Simulation summary

hydroxylated α-Al2O3(0001), with 15.3 bridging OH per nm², Mo atom (in a molecule with no bond to the surface; bonded to 4 N) of intact adsorbed Mo(NtBu)2(NMe2)2, coverage 0.73 per nm² / HSE06 ΔSCF on r2SCAN+rVV10 geometries (remark: its lab check passed, but had no case like this; its calibration, in a metal, may not carry over; less sure for a transition metal in a compound) / core-level Mo 3d5/2 binding energy (from the vacuum level of the adsorbate-free surface, calibrated to one measured line) 235.16 eV
Mo(110)/a-Al2O3/Mo(110) (+6.2 O/nm²), Mo atom (bonded to 1 C at 2.18 Å, 1 O at 2.47 Å and 6 Mo at 2.54 to 3.19 Å; bonded to the added C; in the electrode's outer plane) at interstitial C (in the electrode's outer plane) in a stack / r2SCAN ΔSCF (remark: atoms' shifts narrowly missed their lab check; one small model of the interface; the stack has a lower, rebuilt form; includes a wider rearrangement of the stack) / core-level Mo 3d5/2 binding energy (from the Fermi level, calibrated to one measured line) 228.03 eV / core-level Mo 3d binding-energy shift (relative to the mean line inside the electrode without the defect) -0.04 eV
Mo(110)-(2×1)-O (θ = 1/2, 3-fold hollow sites), surface Mo atom (bonded to O and 10 Mo, and to N of the adsorbate; 0.9 Å below the adsorbate-free surface's top heavy atom) beside intact adsorbed Hf(NEtMe)4, adsorbed at an areal density of 0.55/nm² / PBEsol ΔSCF on r2SCAN+rVV10 geometries (remark: its lab check passed, but had no case like this; at best metastable, as a reacted form is lower) / core-level Mo 3d5/2 binding energy (from the Fermi level, calibrated to one measured line) 228.14 eV / core-level Mo 3d5/2 binding-energy shift (relative to the substrate's own line) 0.25 eV
clean anatase-TiO2(101) slab, Mo atom (bonded to 6 F, and to O of the surface) of intact adsorbed MoF6, adsorbed at an areal density of 0.86/nm² / PBEsol ΔSCF on r2SCAN+rVV10 geometries (remark: its lab check passed, but had no case like this; its calibration, in a metal, may not carry over; at best metastable, as a reacted form is lower; less sure, as electrons probably drifted into a level that the hole pulls down; functionals disagree widely; less sure for a transition metal in a compound) / core-level Mo 3d5/2 binding energy (from the vacuum level of the adsorbate-free surface, calibrated to one measured line) 239.67 eV
bare Pd(111) slab, Mo atom (bonded to 6 C, and to Pd of the surface) of intact adsorbed Mo(CO)6, adsorbed at an areal density of 0.95/nm² / RPBE ΔSCF on r2SCAN+rVV10 geometries (remark: its lab check passed, but had no case like this; its calibration, in a metal, may not carry over; at best metastable, as a reacted form is lower; less sure for a transition metal in a compound) / core-level Mo 3d5/2 binding energy (from the Fermi level, calibrated to one measured line) 227.83 eV
aminated (001) surface of monoclinic HfO2 with 3.8 bridging NH2 and 3.8 bridging OH groups per nm², Mo atom (in ClMoO2; bonded to 2 O and Cl, and to N and O of the surface) of the adsorbed product of the step N-H* + MoO2Cl2 → N-MoO2Cl* + HCl, adsorbed at an areal density of 0.95/nm² / PBEsol ΔSCF on r2SCAN+rVV10 geometries (remark: its lab check passed, but had no case like this; the surface is metastable, as it has a lower form; its calibration, in a metal, may not carry over; the product may have lower forms; less sure, as electrons probably drifted into a level that the hole pulls down; functionals disagree widely; less sure for a transition metal in a compound) / core-level Mo 3d5/2 binding energy (from the vacuum level of the adsorbate-free surface, calibrated to one measured line) 235.98 eV